Calculated properties

IrMn3 (P4/mmm) by r²SCAN → bulk modulus K 142 GPa